{"formula": "Mg3SnPb2S3Se3", "sg": "Cm", "xc": "PET-OMat-S (machine-learned potential)", "B_0 [GPa]": 51}
{"formula": "Mg3Zn2CdS3Se3", "sg": "P31m", "xc": "DFT (PBEsol)", "B_0 [GPa]": 59}
{"formula": "Pd6GeSi2", "sg": "P-62m", "xc": "PET-OMat-S (machine-learned potential)", "B_0 [GPa]": 164}
{"formula": "intermetallic CoIr3", "sg": "Pm-3m", "xc": "r2SCAN meta-GGA", "B_0 [GPa]": 351}
{"formula": "InGa3P2Sb2", "sg": "Fmm2", "xc": "SevenNet-l3i5 (machine-learned potential)", "B_0 [GPa]": 54}
{"formula": "Pb3C2Sn", "sg": "C2221", "xc": "PET-OMat-S (machine-learned potential)", "B_0 [GPa]": 54}
{"formula": "In2AlP2As", "sg": "P3m1", "xc": "PET-OMAD-S+D3(BJ) (machine-learned potential)", "B_0 [GPa]": 71}
{"formula": "intermetallic AlCo3", "sg": "Pm-3m", "xc": "PET-OMat-S (machine-learned potential)", "B_0 [GPa]": 171}